{"formula": "SiH(CH3)2* → Si(CH3)2* + H* on Cu(111)", "xc": "harmonic transition-state theory on r2SCAN+rVV10//rev-vdW-DF2", "remark": "the same calculation in rev-vdW-DF2 missed its lab check on barriers", "log10 of the forward rate constant in s⁻¹ (200 °C)": 10.8, "log10 of the forward rate constant in s⁻¹ (300 °C)": 11.3, "log10 of the forward rate constant in s⁻¹ (400 °C)": 11.7, "log10 of the backward rate constant in s⁻¹ (300 °C, per site at unit coverages)": 11.4}